DFT results

Within r²SCAN+rVV10, a single Mo adatom on Cu(111) with Ta in a quarter of its top layer (remark: not checked against measurements; the adatom is metastable, as it's lower once it enters or rearranges the surface; the adatom is partly embedded, or the surface buckles under it; functionals disagree on its spin; the added element's arrangement is assumed) is found to have a lowest hopping diffusion barrier of 0.595 eV and a barrier for replacement of a surface-layer atom by the adatom (exchange process) of 0.624 eV.

Within r²SCAN+rVV10, a single W adatom on Ru(0001) with Al in a quarter of its top layer (remark: not checked against measurements; the slab's magnetism may be an artefact; the added element's arrangement is assumed) is found to have a lowest hopping diffusion barrier of 1.597 eV.